Simulation summary

At the SevenNet-l3i5 (machine-learned potential) level, the (100) tetragonal magnesium dihydride surface (film 15.6 angstroms in thickness) shows a surface energy of 0.51 J/m².
At the DFT-LDA level, a sheet of ZnAl2P2I2 (space group Fmm2) (1 layer) (remark: doubtful) shows an electron affinity of 3.71 eV.
According to PET-MAD-S 1.6 (machine-learned potential), Sn2CdBeP4 (space group I-4) has a transverse speed of sound in a polycrystal of 2.909 km/s and an elastic Debye temperature of 340.9 K.
At the GGA-PBEsol level, the (11-20) copper chromium disulfide surface (space group R3m) (film 3.5 angstroms in thickness) shows a surface energy of 0.56 J/m².
At the SCAN level, ordered PdGe0.5Si0.5 (space group Pmn21) shows a density of states within about 0.4 eV of the Fermi level of 0.261 states/eV per atom.
According to LAK, MoW2TaSi8 (space group P2/m) has a density of states within about 0.4 eV of the Fermi level of 0.219 states/eV per atom.
At the GGA-PBEsol level, the (0001) Ru3Mo surface (space group P63/mmc) (film 8.6 angstroms in thickness) shows a work function of 4.82 eV.
At the PW91 level, the (001) Sn4Pt surface (space group Ccce) (film 9.8 angstroms in thickness) shows a density of states within about 0.2 eV of the Fermi level of 0.518 states/eV per atom.